When a free-standing (-111) film of 6 cation layers cut from monoclinic (P21/c) ZrO2 (bare, doped with 1 Ce for Zr per 44 Å² cell, dopants in the outermost cation layer) is calculated with r2SCAN+rVV10 (remark: not checked against measurements), the solution energy per Ce from fluorite-type (C1) CeO$_2$, precipitating monoclinic ZrO$_2$ is -0.081 eV per Ce and the vacuum-level offset of the doped film minus that of the undoped film (dopant-side face relative to the opposite face) is -0.38 eV.
We ran PBEsol on r2SCAN+rVV10 geometries on a free-standing (100) film of 6 cation layers cut from polar orthorhombic (Pca21) Hf0.5Zr0.5O2 (polar axis c, Hf and Zr in alternate planes, 1×2 cell, bare, doped with 1 Ce for Hf per 51 Å² cell, dopants in the outermost cation layer at the face with the lower vacuum level before doping) (remark: not checked against measurements; the doped film is only metastable; includes a lasting rearrangement of the host) and found that its solution energy per Ce from fluorite-type (C1) CeO$_2$, precipitating monoclinic HfO$_2$ is -0.360 eV per Ce and its vacuum-level offset relative to its undoped value (high-E$_{vac}$ face minus low-E$_{vac}$ face, labelled prior to doping) is 0.35 eV.